First-principles data

formula, space group, case, method, result
GeNbSbO5, P21, -, r²SCAN+rVV10, density 5.53 g/cm³; energy above competing phases 103 meV/atom; cohesive energy 5.54 eV/atom
TiPt intermetallic, P2_1/m, -, r2SCAN meta-GGA, density 13.00 g/cm³; cohesive energy 6.19 eV/atom; states at Fermi level 0.624 per eV per atom
magnesium hafnium oxide (Mg3HfO5), Pc, -, r2SCAN meta-GGA, density 5.87 g/cm³; energy above competing phases 34 meV/atom; cohesive energy 6.07 eV/atom
hafnium iron arsenide (HfFeAs2), Pnma, NM calculation, r²SCAN+rVV10, density 9.76 g/cm³; cohesive energy 4.73 eV/atom; states at Fermi level 0.651 per eV per atom
SrTaSO7, Cm, -, r2SCAN meta-GGA, density 5.35 g/cm³; energy above competing phases 120 meV/atom; cohesive energy 5.68 eV/atom
bismuth tin oxide (Bi2SnO6), P-31c, -, r2SCAN meta-GGA, density 8.13 g/cm³; energy above competing phases 53 meV/atom; cohesive energy 4.08 eV/atom
chromium nitride (Cr3N2), I4/mmm, -, r²SCAN+rVV10, density 6.20 g/cm³; energy above competing phases 87 meV/atom; cohesive energy 4.83 eV/atom; states at Fermi level 0.10 per eV per atom
F4FeNbO2, P2_1, -, r²SCAN+U+rVV10, density 3.96 g/cm³; energy above competing phases 11 meV/atom
CMn2N3, P-4m2, -, r²SCAN+rVV10, density 3.68 g/cm³; energy above competing phases 137 meV/atom; cohesive energy 5.15 eV/atom; states at Fermi level 0.21 per eV per atom
tantalum osmium silicide (TaOsSi), Pnma, -, r2SCAN meta-GGA, density 14.95 g/cm³; energy above competing phases -124 meV/atom; cohesive energy 7.52 eV/atom; states at Fermi level 0.57 per eV per atom
vanadium nickel hydride (V2NiH6), C2/m, -, r2SCAN meta-GGA, density 4.91 g/cm³; energy above competing phases 50 meV/atom; cohesive energy 3.25 eV/atom; states at Fermi level 0.24 per eV per atom
nickel indium oxide (NiInO3), R3, -, r²SCAN+U, density 6.92 g/cm³; energy above competing phases 78 meV/atom
zirconium molybdenum nitride (ZrMo2N4), Pbcn, -, r2SCAN meta-GGA, density 7.12 g/cm³; energy above competing phases -150 meV/atom; cohesive energy 6.28 eV/atom
tin silicide (Sn5Si), P-1, -, r2SCAN meta-GGA, density 5.31 g/cm³; energy above competing phases 59 meV/atom; cohesive energy 3.44 eV/atom; states at Fermi level 0.00 per eV per atom
LaFeGe, P-6m2, -, r2SCAN meta-GGA, density 6.44 g/cm³; cohesive energy 4.58 eV/atom; states at Fermi level 0.515 per eV per atom
yttrium sulfide (Y3S5), P6_3/mmc, -, r²SCAN+rVV10, density 3.48 g/cm³; energy above competing phases 302 meV/atom; cohesive energy 5.53 eV/atom; states at Fermi level 0.72 per eV per atom
molybdenum phosphide (Mo5P3), Pm, -, r²SCAN+rVV10, density 8.30 g/cm³; energy above competing phases 106 meV/atom; cohesive energy 5.52 eV/atom; states at Fermi level 0.51 per eV per atom
ZnSc2S4, Pnma, -, r2SCAN meta-GGA, density 3.25 g/cm³; energy above competing phases 29 meV/atom; cohesive energy 4.86 eV/atom
lanthanum magnesium germanide (La2Mg3Ge3), C2/m, -, r2SCAN meta-GGA, density 4.69 g/cm³; energy above competing phases 26 meV/atom; cohesive energy 3.76 eV/atom; states at Fermi level 0.09 per eV per atom
zinc manganese oxide (Zn3MnO4), P3m1, -, r²SCAN+U, density 5.37 g/cm³; energy above competing phases 10 meV/atom
AgGeF3, P21/c, -, r2SCAN meta-GGA, density 5.09 g/cm³; cohesive energy 3.78 eV/atom
MgBeTe2, P3m1, -, r²SCAN+rVV10, density 4.94 g/cm³; energy above competing phases 41 meV/atom; cohesive energy 3.38 eV/atom; states at Fermi level 0.04 per eV per atom
Mn2In, I4/mmm, -, r2SCAN meta-GGA, density 7.15 g/cm³; cohesive energy 2.97 eV/atom; states at Fermi level 0.512 per eV per atom
CoMnNaRbSe3, P2_1/m, -, r2SCAN meta-GGA, density 3.81 g/cm³; energy above competing phases 47 meV/atom; cohesive energy 3.43 eV/atom
As5BaCu2KMn4, I4mm, -, r2SCAN meta-GGA, density 5.32 g/cm³; energy above competing phases 81 meV/atom; cohesive energy 3.47 eV/atom; states at Fermi level 0.38 per eV per atom
Mg3SnP2Se2, Pmn21, -, r²SCAN+rVV10, density 3.32 g/cm³; energy above competing phases 125 meV/atom; cohesive energy 3.49 eV/atom
magnesium vanadium oxide (Mg4V3O7), C2/m, -, r²SCAN+U, density 4.47 g/cm³; energy above competing phases 0 meV/atom
magnesium iron telluride (MgFeTe3), P2_1, NM calculation, r²SCAN+rVV10, density 6.19 g/cm³; cohesive energy 3.22 eV/atom
ZrTaMn4, R3m, -, r2SCAN meta-GGA, density 8.84 g/cm³; cohesive energy 4.49 eV/atom; states at Fermi level 0.631 per eV per atom
cesium mercury fluoride (CsHgF2), P4/nmm, -, r2SCAN meta-GGA, density 6.33 g/cm³; energy above competing phases 35 meV/atom; cohesive energy 2.80 eV/atom
ZrPd3 intermetallic, Pm-3m, -, r2SCAN meta-GGA, density 10.66 g/cm³; cohesive energy 5.32 eV/atom; states at Fermi level 0.247 per eV per atom
Cs3PrN2, C2/m, -, r2SCAN meta-GGA, density 2.44 g/cm³; energy above competing phases 121 meV/atom; states at Fermi level 0.54 per eV per atom